Simulation summary

* C3H6NSb (C2/c), at 3 GPa: DD-RSH-CAM computed band gap 5.2 eV
* YRu3AlSn (P-6m2): rVV10 computed band gap 0.0 eV